First-principles data

At the r2SCAN level, RbBaTiTaO6 (P3m1) shows a magnetization M of 0.00 μB/atom.
At the r2SCAN level, ScTi3N3 (Cm) shows an average volume per atom of 11.4 Å³/atom.
At the PBEsol level, SrCuAl3 (I4mm) shows a phonon contribution to the resistivity at room temperature along the best-conducting axis of 10.44 μΩ cm, an electrical resistivity anisotropy ratio (max/min) of 1.09, a phonon contribution to the electrical resistivity at 77 K (Ziman formula) of 1.41 μΩ cm, a temperature coefficient of resistivity (TCR) due to electron-phonon scattering at room temperature of 0.378 % per K, a Drude relaxation time at room temperature of 14.4 fs and a DFT-PBEsol intraband plasma frequency of 5.62 eV.
According to phonons alone in r2SCAN, at 300 K, La2CoIrB2 (P21) has a mean free path of conduction electrons at room temperature with the r2SCAN meta-GGA of 5.7 nm.
At the r2SCAN+rVV10 level, TiP2O7 (Pc) shows a formation energy from the elements of -2.60 eV atom⁻¹.
At the HSE06 level, TiSn3O8 (Pc) (carriers: electrons) shows a HSE06 electron effective mass along the lightest direction of 0.27 m₀, an effective mass m* of electrons along the axis of largest mass from the HSE06 hybrid functional of 8.56 m₀, an assured conduction-band density of states effective mass at the HSE06 level of 0.58 m₀, a Nv*K* (electrons, HSE06) of 1.5, an assured electron complexity factor (HSE06) of 1.5 and a minimum vertical separation between the two lowest conduction bands near the CBM (HSE06) of 0.64 eV.
According to DD-r2SCANH with spin-orbit coupling, LiAsSeS (Cc) has a calculated band gap of 1.65 eV.
At the r2SCAN level, MnCmO3 (Pnma) shows a bulk modulus B0 of 154 GPa.